Computed values

## a single Au adatom on Pt(111) under 3% of biaxial compression
r2SCAN+rVV10 results
remark: the program warned about an electronic state
minimum adatom–Pt distance at the TS of the lowest-barrier hop: 2.67 angstrom
vertical distance above the clean surface's outermost atom at the saddle of the minimum-barrier hop: 2.17 angstrom
atoms-in-molecules (AIM) charge at the saddle point of the minimum-barrier hop: 0.05 e
unsigned Hirshfeld spin moment of the adatom in the transition state for the easiest hop: 0.00 Bohr magnetons